Computed values

Task: estimate the r2SCAN+rVV10 result for the band of the Si-O stretch of OH bonded to Si (mixed with the motion of the slab's own bonds; bend of OH bonded to Si; the higher in wavenumber of 2 such; one mode per cell) at the reacting site after the step O-H* + O-Si(nPr)Cl2* → (O)2Si(nPr)Cl* + HCl (earlier: Si(nPr)Cl3 binds at O-H and loses Cl as HCl) on a-SiO₂ terminated by OH at an areal density of 4.1 nm⁻² (supercell cross-section 1.5 nm²) (remark: such values missed their lab check in r2SCAN+rVV10; one small patch, and a learned potential made the glass; the product may have lower forms).
Answer: harm. freq. 1033 cm⁻¹